ordered Ge₂.₅Si₀.₅N₄ (space group #82), neutral interstitial oxygen (Oᵢ), 28-atom cell, chemical potentials of the pure elements by DFT-PBEsol -> E_form 1.0 eV
ordered Sn₀.₅Ge₀.₂₅Si₀.₂₅ (space group #156) by DFT-PBE -> lattice constant a 4.291 Å, lattice parameter c 7.243 Å
TiMo₆ (100) surface (space group #12), slab thickness = 8.9 Å by DFT-PBEsol -> E_surf 3.3 J/m²
InAl₂ (101̄0) surface (space group #164), slab thickness = 10.6 Å by PBE+D3(BJ) -> density of electronic states g(E) within roughly 0.2 eV on either side of the Fermi level 0.430 states/eV per atom